* ZnInGaO$_{4}$ [R3m], gallium-site magnesium (Mg$_{\mathrm{Ga}}$), ordered model, charge -1, no free-carrier scattering, 1e20 defects/cm³: HSE06 (partly with r2SCAN force constants) + T-matrix and Boltzmann transport (remark: the same calculation in r2SCAN missed its lab check on dopants that give free carriers; the defect's scattering is probably a little low; the real, disordered material conducts heat much less well) phonon thermal conductivity normal to the c-axis at 300 K 27.0 W/(m K), κ$_{L}$ ∥ c at 300 K 19.1 W/(m K)
* low quartz (SiO$_{2}$), silicon-site gold (Au$_{\mathrm{Si}}$), net spin 1 μB at charge -2 and 0 μB at charge -3, in a metastable form at charge -2: HSE06 (remark: an unsure charge correction; one vibration describes it poorly; such values missed their lab check) dimensionless Huang–Rhys coupling constant S for the defect relaxing in charge state -2 from its charge -3 geometry 74, effective vibrational energy ħΩ of the charge -2 state along the -2/-3 configuration coordinate 14 meV, dimensionless Huang–Rhys coupling constant S for the defect relaxing in charge state -3 from its charge -2 geometry 73, effective vibrational energy ħΩ of the charge -3 state along the -2/-3 configuration coordinate 17 meV, emission FWHM at 0 K for hole capture in charge state -3 0.54 eV
* clean Ru(0001) surface, reaction HfCp(NMe2)3 → C11H22HfN3* + H* (by C-H scission; HfCp(NMe2)3 = (cyclopentadienyl)tris(dimethylamido)hafnium) at a full inhibitor layer of trichloro(propyl)silane (bound by Si(nPr)Cl3 → SiC3H7Cl* + 2 Cl*; 1.3 per nm²), 1.57 nm² cell, gas at 10 Pa: transition-state theory on rev-vdW-DF2//r2SCAN+rVV10 (remark: not checked against measurements; assumes that the H is carried off; the inhibitors move aside, over an unknown barrier; with estimated vibrations) log10 of the net rate per site in s⁻¹ at 150 °C, ignoring competing reactions -1.1, log10 of the net rate per site in s⁻¹ at 250 °C, ignoring competing reactions 1.6, log10 of the net rate per site in s⁻¹ at 350 °C, ignoring competing reactions 2.9
* Si(100)(2×1) with two Br atoms per dimer (one on each Si), etch step (*Si)2(*SiBr)SiBr + HCl(g) → (*Si)2SiBrCl + *SiHBr (HCl breaking the Si-Si dimer bond), 1.18 nm² cell: transition-state theory on rev-vdW-DF2//r2SCAN+rVV10 (remark: r2SCAN+rVV10 missed its lab check on barriers) log10 reaction rate (s⁻¹ per free site, from gas, 1 Torr, 25 °C) -26.0, log10 reaction rate (s⁻¹ per free site, from gas, 1 Torr, 250 °C) -13.7, log10 reaction rate (s⁻¹ per free site, from gas, 1 Torr, 600 °C) -7.1, log10(k/s⁻¹) for barrier crossing from the adsorbed state at 25 °C -20.8, log10(k/s⁻¹) for barrier crossing from the adsorbed state at 250 °C -7.5
* adsorbate-free GaN(10$\bar{1}$0), etch step CH3Cl(g) → CH3 (on 1 N) + Cl (on 1 Ga) (CH3Cl breaking its C-Cl bond), 0.99 nm² cell: HSE06-D3(BJ)//r2SCAN+rVV10 (remark: not checked against measurements) binding energy of the reactant to the surface (negative if bound) -0.83 eV, product energy relative to the separated reactants -2.56 eV
* Sn in place of one Ta atom 4.2 Å below the Si-terminated TaSi2(10-12) surface: rev-vdW-DF2 (remark: this method missed its lab check on pure metals; metastable, as a structure with a displaced host atom lies lower) E$_{f}$(Sn_Ta) with μ_Sn from solid α-Sn and μ_Ta from solid Ta 4.77 eV
* F$_{2}$ adsorbed on amorphous Al$_{2}$O$_{3}$ with 7.2 F per nm², coverage 0.90 per nm², reacted: split into 2 × F (on Al), 1 F-F bond opened: ωB97M-V//r2SCAN+rVV10 (remark: not checked against measurements; one small patch, and a learned potential made the glass; the surface is metastable, as it has a lower form; other products may be lower) adsorption energy of the reacted state relative to the gas-phase molecule (negative if exothermic) -3.21 eV
* MoO$_{2}$(CH$_{3}$)Br on Mo(111): rev-vdW-DF2 Bader charge on the adsorbate (net) -2.16 e, ΔΦ$_{ads}$ at an area of 1.2 nm² per adsorbate 0.14 eV, highest unscaled harmonic adsorbate frequency ω$_{max}$ 2825 cm-1
* S at the Σ11 [1$\bar{1}$0] symmetric tilt grain boundary with (332) boundary plane in fcc Cu, interstitial, 3.34 solute atoms per nm²: LAK + Landauer transport (remark: the same calculation in r2SCAN missed its lab check on pure metals' clean boundaries; may not be converged) excess specific resistance relative to the clean boundary 0.294 fΩ m², area-specific resistance 0.480 fΩ m², mean electron reflectivity 35.0 %, area-normalized Landauer conductance 0.7286 ×10¹⁵ S/m²
* A-type La$_{2}$O$_{3}$, nickel interstitial (Ni$_{\mathrm{i}}$), with the pure elements as reservoirs: r2SCAN with HSE06 band edges (remark: a lower state may be missing; not checked against measurements) midgap formation energy 2.85 eV, defect charge state q (E$_{F}$ at midgap) 1 e
* m-HfO$_{2}$($\bar{1}$11) surface with mixed hydroxylation, 2.3 bridging and 2.3 terminal OH per nm², reaction O-H* + Hf(MeCp)2Me(OMe) → O-Hf(MeCp)Me(OMe)* + MeCpH (first ligand exchange), 1.31 nm² cell: HSE06-D3(BJ)//r2SCAN+rVV10 (remark: not checked against measurements) binding energy before reaction (negative if bound) -1.85 eV, overall reaction energy, from separated reactants to separated products -1.90 eV, reaction energy ΔE, separated reactants → separated products, at the most favorable site found -2.40 eV, ΔE$_{rxn}$ from the separated reactants to the adsorbed products, prior to desorption -2.53 eV, energy of desorption of the gaseous product 0.63 eV
* zero-bias MIM junction of FE ZrO$_{2}$(001) (Pca2_1) with Al(111) on both sides, 8 cation planes thick, fcc Al strained to fit the film, abrupt single-domain model, polarization counted from cubic fluorite: HSE06 band edges on the r2SCAN+rVV10 line-up (remark: this method missed its lab check; the electrode is strained by up to 6.5%) conduction-band offset from the electrode Fermi level (P away from the interface) 1.79 eV, Φ$_{n}$ (P pointing toward the interface) 1.86 eV, Schottky barrier for holes Φ$_{Bp}$ (P away from the contact) 3.72 eV, Φ$_{p}$ (P pointing toward the interface) 3.65 eV
* amorphous Si$_{3}$N$_{4}$, surface groups: 4.3 NH$_{2}$/nm² + 4.3 NH/nm², reaction MeSH → SMe* + H* (by S-H scission, opening one of the surface's Si-N bonds; MeSH = methanethiol), 1.16 nm² cell, gas at 10 Pa: transition-state theory on HSE06-D3(BJ)//r2SCAN+rVV10 (remark: r2SCAN+rVV10 missed its lab check on sticking probabilities; its edge-sharing tetrahedra may be unusually reactive; one patch of a glass that a learned potential made; the product can fall back, so it assumes a further step that takes 1 s; the slab has a lower form; with estimated vibrations) log10 of the net rate per site in s⁻¹ at 150 °C, ignoring competing reactions -5.9, log10 of the net rate per site in s⁻¹ at 250 °C, ignoring competing reactions -7.1, log10 of the net rate per site in s⁻¹ at 350 °C, ignoring competing reactions -7.9, log10 of the net rate per site in s⁻¹ at 450 °C, ignoring competing reactions -8.5
* substitutional Br at the Co site 2.1 Å below the Al/Co-terminated CoAl(110) surface, Br relaxes off the site: r2SCAN+rVV10 on rescaled rev-vdW-DF2 geometries (remark: the same calculation in rev-vdW-DF2 missed its lab check on pure metals; the slab may have a lower magnetic state; metastable, as a structure with a displaced host atom lies over 1 eV lower) substitutional defect formation energy E$_{f}$ (Br source: gaseous HBr − ½ H$_{2}$, Co sink: ferromagnetic solid Co) 4.58 eV, energy of segregation from the corresponding site 4.1 Å deep to this site (negative if favorable) -1.69 eV
* amorphous InGaZnO_x (In/Ga/Zn molar ratio 1/1/2), In atom (bonded to 5 O; 3.83 Å from the defect) at an O vacancy holding two H (charge +2; as one H on metal and a hydroxyl; the missing O was bonded to 3 In and 1 Zn; nearest metals Zn at 1.9 Å, In at 2.0 Å, In at 2.3 Å, In at 2.9 Å and Zn at 3.7 Å): HSE06 on r2SCAN geometries (remark: such values missed their lab check, which had only other elements; a learned potential made the glass) ¹¹⁵In C_Q 188 MHz
* Nb$_{4}$N$_{3}$ [I4/mmm], vacancy-assisted cobalt migration, on Nb's site, paired with a vacancy of Nb: RPBE on r2SCAN geometries (remark: not checked against measurements; a lower path may be missing; activation energies built on it missed their lab check) activation energy for migration within the (001) plane 2.96 eV, upper bound on the migration barrier for three-dimensional diffusion 3.13 eV, E$_{saddle}$,max (solute hops) − E$_{min}$ (solute–vacancy pair) 0.84 eV